Calculated properties

r²SCAN+rVV10 with HSE06 band edges gives Bi(0001) on NaTaO3(001) (orthorhombic perovskite structure) an electron barrier of 0.22 eV.